Crystal	Space group	System	Method	Remark	Result
LuBiSnO6	P2/c	-	r2SCAN+rVV10	-	total magnetic moment per atom 0.00 μ_B/atom
Sr2Ni2O5	Pbam	-	r2SCAN+U	-	formation enthalpy -1.93 eV atom⁻¹
MgNi5As4	Pmmn	-	r2SCAN+rVV10	-	density 7.28 g/cm³; energy relative to the most stable decomposition products 73 meV atom⁻¹; cohesive energy (E_coh) 4.18 eV atom⁻¹; Fermi-level density of states 0.37 per eV per atom
FeCo2Pd2Pt	Cmmm	-	r2SCAN meta-GGA	-	atomic volume 13.5 A^3/atom
Fe2VS4	P-3m1	(0001) surface	r2SCAN meta-GGA	-	E_surf 0.04 J m⁻²
NbCo3P2	P21/m	-	r2SCAN+rVV10	the magnetic order is undecided	total magnetic moment per atom 0.27 μ_B/atom
Ru2VO6	P21/c	ISPIN = 1	r2SCAN+U	-	atomic volume 10.1 A^3/atom
MnGa2Al	C2/m	ISPIN = 1	r2SCAN meta-GGA	-	density 6.77 g/cm³; cohesive energy (E_coh) 3.09 eV atom⁻¹
Mg7FeV6O14	P-1	-	r2SCAN+U	-	density 4.63 g/cm³; energy relative to the most stable decomposition products 49 meV atom⁻¹
CaHf5Pd	C2/m	-	r2SCAN meta-GGA	-	formation enthalpy -0.17 eV atom⁻¹
Mg3Co3In4	Im-3m	double counting: fixed, bands: pbesol, kelvin: 600	PBEsol+DMFT at 600 K with a fixed double counting, paramagnetic	-	theoretical paramagnetic-phase band gap from dynamical mean-field theory 0.0 eV; DMFT mass enhancement 1.73; Sommerfeld constant per formula unit calculated within DMFT 48.9 mJ/(mol K²); max. long-lived local moment mz (DMFT, PM phase) 0.55 μB; largest equal-time local moment ⟨m_z²⟩^(1/2) from dynamical mean-field theory (DMFT) 1.42 μB
GeSb2Se5	C2/m	-	r2SCAN+rVV10	-	atomic volume 28.6 A^3/atom